Simulation summary

At the PBEsol level, H4Lu2S2Sr (I4/mmm) shows a softest optical mode frequency at q = 0 (negative if unstable) of 70.95 cm-1.
According to PET-OMAD-S (machine-learned potential), LaMgSi (I41md) has a softest optical mode frequency at q = 0 (negative if unstable) of 58.34 cm-1.
At the r²SCAN level, Ge3N8Si3 (R-3m) shows a softest optical mode frequency at q = 0 (negative if unstable) of 228.3 cm-1.
At the PET-OMAD-S (machine-learned potential) level, GaInN5Sc3 (R3m) shows a softest optical mode frequency at q = 0 (negative if unstable) of 85.28 cm-1, a Tr(κ_L)/3 at 300 K of 7.066 W m⁻¹ K⁻¹, a κ_L perpendicular to c at 300 K of 8.267 W m⁻¹ K⁻¹, a lattice contribution to the c-axis thermal conductivity at 300 K of 4.663 W m⁻¹ K⁻¹ and a directionally averaged lattice thermal conductivity at 300 K without isotope scattering of 7.088 W m⁻¹ K⁻¹.